Computed values

Task: estimate the r2SCAN+D3(BJ) result for triclinic NbN2F4 (P-1, no. 2).
Answer: compression modulus 17 GPa

Q: What does MACE-MPA-0 (machine-learned potential) give for rhombohedral Ti7VC4 (R3m, no. 160)?
A: The compression modulus is 135 GPa.

Task: estimate the PBEsol result for hexagonal Mg3Au2Ag3 (P-62m, no. 189).
Answer: compression modulus 85 GPa

Task: estimate the optPBE-vdW result for rhombohedral In4P3Sb (R3m, no. 160).
Answer: compression modulus 49 GPa